Computed values

Compound & Symmetry & Method & Formation energy [eV atom⁻¹] \\
\hline
CsAg(NO$_{3}$)F & P$\bar{6}$m2 & r2SCAN & -1.05 \\
CuVF$_{4}$ & P2$_{1}$/c & r2SCAN+U & -2.48 \\